DFT results

At the RPBE level, Ga on Ru's site in RuAl (space group Pm-3m) (remark: not checked against measurements) shows a formation energy relative to that of Ga's most stable site (extreme Ru-rich limit, where a native defect costs no energy) of 1.68 eV, a formation energy relative to that of Ga's most stable site (extreme Al-rich limit, where a native defect costs no energy) of 0.00 eV and a formation energy relative to that of Ga's most stable site (chemical potentials midway between their two extremes) of 0.64 eV.
According to RPBE, Ga on Co's site in CoSi2 (space group Fm-3m) (remark: not checked against measurements) has a formation energy relative to that of Ga's most stable site (extreme Co-rich limit, where a native defect costs no energy) of 1.16 eV, a formation energy relative to that of Ga's most stable site (extreme Si-rich limit, where a native defect costs no energy) of 0.00 eV and a formation energy relative to that of Ga's most stable site (chemical potentials midway between their two extremes) of 0.48 eV.
At the RPBE level, the $\mathrm{Ga_{Si}}$ defect in nickel monosilicide (NiSi) (space group Pnma, orthorhombic) (remark: not checked against measurements) shows a formation energy relative to that of Ga's most stable site (extreme Ni-rich limit, where a native defect costs no energy) of 0.00 eV, a formation energy relative to that of Ga's most stable site (extreme Si-rich limit, where a native defect costs no energy) of 0.27 eV and a formation energy relative to that of Ga's most stable site (chemical potentials midway between their two extremes) of 0.00 eV.
According to DFT (PBEsol), Ga on Ti's site in TiSi2 (space group Fddd) (with a the shortest axis and c the longest) (remark: not checked against measurements) has a formation energy relative to that of Ga's most stable site (extreme Ti-rich limit, where a native defect costs no energy) of 4.22 eV, a formation energy relative to that of Ga's most stable site (extreme Si-rich limit, where a native defect costs no energy) of 0.00 eV and a formation energy relative to that of Ga's most stable site (chemical potentials midway between their two extremes) of 1.57 eV.
At the RPBE level, the $\mathrm{Ga_{Ni}}$ defect in nickel monoaluminide (NiAl) (space group Pm$\bar{3}$m, cubic) (remark: not checked against measurements) shows a formation energy relative to that of Ga's most stable site (extreme Ni-rich limit, where a native defect costs no energy) of 2.16 eV, a formation energy relative to that of Ga's most stable site (extreme Al-rich limit, where a native defect costs no energy) of 0.35 eV and a formation energy relative to that of Ga's most stable site (chemical potentials midway between their two extremes) of 1.26 eV.
According to RPBE, the $\mathrm{Ga_{Mo}}$ defect in molybdenum disilicide (MoSi$_{2}$) (space group I4/mmm, tetragonal) (remark: not checked against measurements; may not be converged with the cell's size) has a formation energy relative to that of Ga's most stable site (extreme Mo-rich limit, where a native defect costs no energy) of 7.23 eV, a formation energy relative to that of Ga's most stable site (extreme Si-rich limit, where a native defect costs no energy) of 0.00 eV and a formation energy relative to that of Ga's most stable site (chemical potentials midway between their two extremes) of 3.21 eV.